Calculated properties

PBE+D3(BJ) run on NbWS2Te2 [P3m1], +3% uniaxial strain along [11-20], other dimensions held finished: mean nearest-neighbor separation = 2.540 Å, minimum distance from Te to its nearest neighbors = 2.720 Å, longest Te bond length in the first coordination shell = 2.796 Å
rev-vdW-DF2 run on WCrO6 [P21/m], +3% biaxial strain in the (001) plane, other dimensions held finished: mean nearest-neighbor separation = 1.736 Å, minimum distance from O to its nearest neighbors = 1.587 Å, longest O bond length in the first coordination shell = 2.018 Å
PBE run on monoclinic RbFeTe₂ [C2/c, No. 15], constrained to the KFeTe₂ lattice finished: mean nearest-neighbor separation = 2.806 Å, mean distance between the rubidium site and the 8 closest atoms = 3.740 Å
PBEsol run on wurtzite GaP [P63mc], on the lattice of AlP finished: mean nearest-neighbor separation = 2.366 Å, mean distance between the gallium site and the 4 closest atoms = 2.368 Å
PBE+D3(BJ) run on tetragonal AuGaS₂ [P4/nmm, No. 129], constrained to the AuGaSe₂ lattice finished: mean nearest-neighbor separation = 2.540 Å, mean distance between the sulfur site and the 6 closest atoms = 2.716 Å
rev-vdW-DF2 run on orthorhombic CdSnSbBi [Pmm2, No. 25], -3% biaxial strain in (100), no Poisson relaxation finished: mean nearest-neighbor separation = 3.023 Å, minimum distance from Sn to its nearest neighbors = 2.990 Å, longest Sn bond length in the first coordination shell = 3.548 Å
PBE run on monoclinic GaAl₂P₂As [Cm, No. 8], +3% biaxial strain in (001), no Poisson relaxation finished: mean nearest-neighbor separation = 2.440 Å, minimum distance from Ga to its nearest neighbors = 2.419 Å, longest Ga bond length in the first coordination shell = 2.518 Å
rev-vdW-DF2 run on hexagonal NbWTe₄ [P-6m2, No. 187], -3% strain along the [11-20] axis, no transverse cell relaxation finished: mean nearest-neighbor separation = 2.756 Å, minimum distance from Nb to its nearest neighbors = 2.781 Å, longest Nb bond length in the first coordination shell = 2.794 Å
PBEsol run on rhombohedral Mg₄Zn₃O₇ [R-3m, No. 166], +2.25% strain along the [0001] axis, no transverse cell relaxation finished: mean nearest-neighbor separation = 2.125 Å, minimum distance from O to its nearest neighbors = 2.114 Å, longest O bond length in the first coordination shell = 2.157 Å
PBE+D3(BJ) run on HfZrI4Cl4 [P2], on the lattice of HfZrBr4Cl4 finished: mean nearest-neighbor separation = 2.548 Å, average distance from the I site to its first coordination shell = 2.818 Å
PBEsol run on rhombohedral Cd₂STe [R3m, No. 160], constrained to the Hg₂STe lattice finished: mean nearest-neighbor separation = 2.616 Å, mean distance between the cadmium site and the 4 closest atoms = 2.695 Å
PBEsol run on orthorhombic TiTaMo [Imma, No. 74], strained +1.8% in shear between [100] and [001] finished: mean nearest-neighbor separation = 2.703 Å, minimum distance from Ti to its nearest neighbors = 2.577 Å, longest Ti bond length in the first coordination shell = 2.660 Å
PBE run on rhombohedral CdPbSSe [R3m, No. 160], constrained to the MgPbSSe lattice finished: mean nearest-neighbor separation = 2.814 Å, mean distance between the cadmium site and the 6 closest atoms = 2.783 Å
PBEsol run on orthorhombic Mn₂CoNi [Pmmm, No. 47], +2% biaxial strain in (001), no Poisson relaxation finished: mean nearest-neighbor separation = 2.441 Å, minimum distance from Mn to its nearest neighbors = 2.425 Å
PBEsol run on tetragonal GeSiO₄ [I-4, No. 82], biaxially strained by -2% in the (001) plane (remark: doubtful) finished: mean nearest-neighbor separation = 1.661 Å
PBE run on VNbCN [P3m1], +3% biaxial strain in the (11-20) plane, other dimensions held finished: mean nearest-neighbor separation = 2.151 Å, minimum distance from Nb to its nearest neighbors = 2.217 Å, longest Nb bond length in the first coordination shell = 2.265 Å